Calculated properties

MgCu2Se2 (space group P-4m2), +0.5% uniaxial strain along [100]; DFT-PBE; energy relative to the unstrained cell: 0.081 meV/atom; uniaxial stress, positive in tension: 0.293 GPa